First-principles data

| formula | space group | functional | result |
|---|---|---|---|
| AgPdLa$_2$Sb$_4$ | P-4m2 | r²SCAN+rVV10 | principal EFG component V$_{zz}$ at the La site -0.78 ×10²¹ V/m²; La quadrupolar asymmetry parameter η$_Q$ 0.28; La quadrupolar coupling constant C$_Q$ (absolute value) 3.91 MHz; highest nuclear quadrupole resonance frequency of lanthanum 0.831 MHz; principal EFG component V$_{zz}$ at the Pd site 1.85 ×10²¹ V/m²; Pd quadrupolar asymmetry parameter η$_Q$ 0.00 |
| Sc$_4$C$_2$SbSe | P-6m2 | DFT-r2SCAN | principal EFG component V$_{zz}$ at the Se site 6.44 ×10²¹ V/m²; Se quadrupolar asymmetry parameter η$_Q$ 0.00 |
| Mg$_3$MnO$_8$B$_2$ | C2/m | r²SCAN+U | principal EFG component V$_{zz}$ at the Mn site 2.15 ×10²¹ V/m²; Mn quadrupolar asymmetry parameter η$_Q$ 0.89; Mn quadrupolar coupling constant C$_Q$ (absolute value) 17.2 MHz; highest nuclear quadrupole resonance frequency of manganese 4.62 MHz; principal EFG component V$_{zz}$ at the B site 2.73 ×10²¹ V/m²; B quadrupolar asymmetry parameter η$_Q$ 0.60 |
| Ge2ON2 | Cc | DFT-r2SCAN | principal EFG component V$_{zz}$ at the O site 11.2 ×10²¹ V/m²; O quadrupolar asymmetry parameter η$_Q$ 0.52; O quadrupolar coupling constant C$_Q$ (absolute value) 6.96 MHz; highest nuclear quadrupole resonance frequency of oxygen 1.99 MHz |
| TiScLa$_2$S$_6$ | P2$_1$/c | DFT-r2SCAN | principal EFG component V$_{zz}$ at the La site -7.67 ×10²¹ V/m²; La quadrupolar asymmetry parameter η$_Q$ 0.22; La quadrupolar coupling constant C$_Q$ (absolute value) 38.2 MHz; highest nuclear quadrupole resonance frequency of lanthanum 8.15 MHz; principal EFG component V$_{zz}$ at the Sc site 1.33 ×10²¹ V/m²; Sc quadrupolar asymmetry parameter η$_Q$ 0.35 |
| RhCo$_2$YSi$_2$ | Imma | DFT-r2SCAN | principal EFG component V$_{zz}$ at the Rh site 5.70 ×10²¹ V/m²; Rh quadrupolar asymmetry parameter η$_Q$ 0.42; principal EFG component V$_{zz}$ at the Si site -3.12 ×10²¹ V/m²; Si quadrupolar asymmetry parameter η$_Q$ 0.66 |
| Li3Y2ScTe6 | C2/m | r²SCAN+rVV10 | principal EFG component V$_{zz}$ at the Y site -0.34 ×10²¹ V/m²; Y quadrupolar asymmetry parameter η$_Q$ 0.45; principal EFG component V$_{zz}$ at the Sc site -0.56 ×10²¹ V/m²; Sc quadrupolar asymmetry parameter η$_Q$ 0.31; Sc quadrupolar coupling constant C$_Q$ (absolute value) 2.99 MHz; highest nuclear quadrupole resonance frequency of scandium 0.634 MHz |
| Gd(SO$_4$)F (gadolinium fluoride sulfate) | Pnma | DFT-r2SCAN | principal EFG component V$_{zz}$ at the Gd site -13.3 ×10²¹ V/m²; Gd quadrupolar asymmetry parameter η$_Q$ 0.11; Gd quadrupolar coupling constant C$_Q$ (absolute value) 409 MHz; highest nuclear quadrupole resonance frequency of gadolinium 205 MHz; principal EFG component V$_{zz}$ at the S site 1.85 ×10²¹ V/m²; S quadrupolar asymmetry parameter η$_Q$ 0.73 |
| NpPm$_2$Rb$_2$S$_6$ | C2/m | r²SCAN+rVV10 | principal EFG component V$_{zz}$ at the Rb site -4.83 ×10²¹ V/m²; Rb quadrupolar asymmetry parameter η$_Q$ 0.12; Rb quadrupolar coupling constant C$_Q$ (absolute value) 15.6 MHz; highest nuclear quadrupole resonance frequency of rubidium 7.81 MHz |
| Cu$_2$Mg$_2$CaSi$_2$ | R-3m | DFT-r2SCAN | principal EFG component V$_{zz}$ at the Ca site -0.47 ×10²¹ V/m²; Ca quadrupolar asymmetry parameter η$_Q$ 0.00; Ca quadrupolar coupling constant C$_Q$ (absolute value) 0.463 MHz; highest nuclear quadrupole resonance frequency of calcium 0.099 MHz; principal EFG component V$_{zz}$ at the Mg site 0.57 ×10²¹ V/m²; Mg quadrupolar asymmetry parameter η$_Q$ 0.00 |
| RuSc$_3$Na$_3$O$_8$ | R-3m | DFT-r2SCAN | principal EFG component V$_{zz}$ at the Na site -0.85 ×10²¹ V/m²; Na quadrupolar asymmetry parameter η$_Q$ 0.18; Na quadrupolar coupling constant C$_Q$ (absolute value) 2.15 MHz; highest nuclear quadrupole resonance frequency of sodium 1.08 MHz; principal EFG component V$_{zz}$ at the Sc site 3.38 ×10²¹ V/m²; Sc quadrupolar asymmetry parameter η$_Q$ 0.21 |
| CoLaSiN | P4/nmm | DFT-r2SCAN | principal EFG component V$_{zz}$ at the La site -6.12 ×10²¹ V/m²; La quadrupolar asymmetry parameter η$_Q$ 0.00; La quadrupolar coupling constant C$_Q$ (absolute value) 30.5 MHz; highest nuclear quadrupole resonance frequency of lanthanum 6.53 MHz; principal EFG component V$_{zz}$ at the Co site -1.96 ×10²¹ V/m²; Co quadrupolar asymmetry parameter η$_Q$ 0.00 |
| Bi$_2$Pt$_2$Ba | P2$_1$/m | r²SCAN+rVV10 | principal EFG component V$_{zz}$ at the Ba site 3.80 ×10²¹ V/m²; Ba quadrupolar asymmetry parameter η$_Q$ 0.77; Ba quadrupolar coupling constant C$_Q$ (absolute value) 21.7 MHz; highest nuclear quadrupole resonance frequency of barium 11.9 MHz |
| AlTlGeO$_4$ | P31c | DFT-r2SCAN | principal EFG component V$_{zz}$ at the Tl site -3.53 ×10²¹ V/m²; Tl quadrupolar asymmetry parameter η$_Q$ 0.00; principal EFG component V$_{zz}$ at the Al site 0.43 ×10²¹ V/m²; Al quadrupolar asymmetry parameter η$_Q$ 0.00; Al quadrupolar coupling constant C$_Q$ (absolute value) 1.51 MHz; highest nuclear quadrupole resonance frequency of aluminum 0.452 MHz |
| Zr6CuZn5 | Immm | DFT-r2SCAN | principal EFG component V$_{zz}$ at the Cu site 0.23 ×10²¹ V/m²; Cu quadrupolar asymmetry parameter η$_Q$ 0.44; Cu quadrupolar coupling constant C$_Q$ (absolute value) 1.25 MHz; highest nuclear quadrupole resonance frequency of copper 0.644 MHz |
| Ag$_9$Pd$_2$La$_3$ | Immm | DFT-r2SCAN | principal EFG component V$_{zz}$ at the Pd site 5.89 ×10²¹ V/m²; Pd quadrupolar asymmetry parameter η$_Q$ 0.85; Pd quadrupolar coupling constant C$_Q$ (absolute value) 94.0 MHz; highest nuclear quadrupole resonance frequency of palladium 25.5 MHz |
| K2PbCl8 | C2/m | r²SCAN+rVV10 | principal EFG component V$_{zz}$ at the K site 0.94 ×10²¹ V/m²; K quadrupolar asymmetry parameter η$_Q$ 0.73; K quadrupolar coupling constant C$_Q$ (absolute value) 1.37 MHz; highest nuclear quadrupole resonance frequency of potassium 0.743 MHz; principal EFG component V$_{zz}$ at the Pb site 3.46 ×10²¹ V/m²; Pb quadrupolar asymmetry parameter η$_Q$ 0.95 |
| C$_{30}$H$_{16}$CuN$_6$O$_2$ | P-1 | r²SCAN+rVV10 | principal EFG component V$_{zz}$ at the Cu site 3.61 ×10²¹ V/m²; Cu quadrupolar asymmetry parameter η$_Q$ 0.04; Cu quadrupolar coupling constant C$_Q$ (absolute value) 19.2 MHz; highest nuclear quadrupole resonance frequency of copper 9.61 MHz; principal EFG component V$_{zz}$ at the O site 11.5 ×10²¹ V/m²; O quadrupolar asymmetry parameter η$_Q$ 0.36 |
| Al$_4$CaTe$_7$ | Pmn2$_1$ | r²SCAN+rVV10 | principal EFG component V$_{zz}$ at the Ca site -1.73 ×10²¹ V/m²; Ca quadrupolar asymmetry parameter η$_Q$ 0.87; Ca quadrupolar coupling constant C$_Q$ (absolute value) 1.70 MHz; highest nuclear quadrupole resonance frequency of calcium 0.335 MHz |
| Bi2CdGeO6 | P21/c | DFT-r2SCAN | principal EFG component V$_{zz}$ at the Cd site -8.42 ×10²¹ V/m²; Cd quadrupolar asymmetry parameter η$_Q$ 0.41; principal EFG component V$_{zz}$ at the Ge site 2.93 ×10²¹ V/m²; Ge quadrupolar asymmetry parameter η$_Q$ 0.90; Ge quadrupolar coupling constant C$_Q$ (absolute value) 13.9 MHz; highest nuclear quadrupole resonance frequency of germanium 2.16 MHz |
| ZnLa$_6$Ge$_2$S$_{14}$ | P3 | DFT-r2SCAN | principal EFG component V$_{zz}$ at the Zn site 0.56 ×10²¹ V/m²; Zn quadrupolar asymmetry parameter η$_Q$ 0.00; Zn quadrupolar coupling constant C$_Q$ (absolute value) 1.65 MHz; highest nuclear quadrupole resonance frequency of zinc 0.496 MHz |
| Al$_8$GaRh$_2$ | C2/m | DFT-r2SCAN | principal EFG component V$_{zz}$ at the Rh site -2.45 ×10²¹ V/m²; Rh quadrupolar asymmetry parameter η$_Q$ 0.60; principal EFG component V$_{zz}$ at the Ga site -3.82 ×10²¹ V/m²; Ga quadrupolar asymmetry parameter η$_Q$ 0.57; Ga quadrupolar coupling constant C$_Q$ (absolute value) 15.8 MHz; highest nuclear quadrupole resonance frequency of gallium 8.32 MHz |
| InZn$_2$La$_2$ | Cmmm | DFT-r2SCAN | principal EFG component V$_{zz}$ at the La site 9.32 ×10²¹ V/m²; La quadrupolar asymmetry parameter η$_Q$ 0.01; La quadrupolar coupling constant C$_Q$ (absolute value) 46.4 MHz; highest nuclear quadrupole resonance frequency of lanthanum 9.94 MHz; principal EFG component V$_{zz}$ at the Zn site 4.55 ×10²¹ V/m²; Zn quadrupolar asymmetry parameter η$_Q$ 0.69 |
| RbCe2S6 | Immm | r²SCAN+rVV10 | principal EFG component V$_{zz}$ at the Rb site -1.37 ×10²¹ V/m²; Rb quadrupolar asymmetry parameter η$_Q$ 0.01; Rb quadrupolar coupling constant C$_Q$ (absolute value) 4.44 MHz; highest nuclear quadrupole resonance frequency of rubidium 2.22 MHz |